With r2SCAN meta-GGA, we obtain for Ta3Ti3Si4 (space group Amm2, #38) a G of 124 GPa, a modulus of elasticity in tension of 305 GPa, a Poisson's ratio ν of 0.23, a volumetric mass density of 8.67 g/cc, a bulk modulus −V(∂P/∂V) of 186 GPa and a universal anisotropy factor A_U of 0.19.